DFT results

crystal & space group & system & theory & result \\
\hline
barium gallium oxide (Ba6Ga5O) & R-3c & (10-11)-oriented surface, Ga-terminated, with Ga, Ba, Ba, Ga and Ba beneath and, on the other side, Ba-terminated, with Ba and O beneath & r2SCAN & mean surface energy 0.65 J/m²; mean tensile surface stress averaged over directions 0.5 N/m \\
intermetallic GdRh2(100) slab & Fd-3m & Gd-terminated, with 2 Rh beneath and, on the other side, terminated by 2 Rh, with Gd beneath & r2SCAN & mean surface energy 1.98 J/m²; mean tensile surface stress averaged over directions 2.1 N/m \\
Cs5Cd2Tl11 & Amm2 & (011) surface, ending in Cs over Cs and Tl and, on the other side, ending in Cs over Tl & r2SCAN & mean surface energy 0.19 J/m²; mean tensile surface stress averaged over directions 0.3 N/m \\
silver indium aluminum selenide (Ag2InAlSe4) & I-4 & (101)-oriented surface, Se-terminated, with In beneath and, on the other side, Ag-terminated, with Se and Ag beneath & r2SCAN+rVV10 & mean surface energy 0.47 J/m²; mean tensile surface stress averaged over directions 0.1 N/m \\
intermetallic Fe3Ir(110) slab & P4/mmm & FeIr-terminated, with 2 Fe beneath and, on the other side, terminated by 2 Fe, with FeIr beneath & r2SCAN & mean surface energy 2.76 J/m²; mean tensile surface stress averaged over directions 2.6 N/m \\
yttrium palladium phosphide (Y3Pd20P6) & Fm-3m & (100)-oriented surface, terminated by half a layer of Pd, with 4 Pd and P beneath and, on the other side, terminated by half a layer of Pd, with YPd4P4 beneath & r2SCAN & mean surface energy 1.52 J/m²; mean tensile surface stress averaged over directions 2.0 N/m \\
Y6ZnGe2S14(10-10) slab & P3 & terminated by half a layer of Zn, with 2 S beneath & r2SCAN & mean surface energy 0.68 J/m²; filled surface states above valence top 0.26 eV; mean tensile surface stress averaged over directions 0.2 N/m \\
Zr4CN3(210) slab & Pm-3m & terminated by ZrN (out of Zr2CN), with Zr2N2 beneath and, on the other side, terminated by ZrC (out of Zr2CN), with Zr2N2 beneath & r2SCAN & mean surface energy 2.44 J/m²; mean tensile surface stress averaged over directions 1.7 N/m \\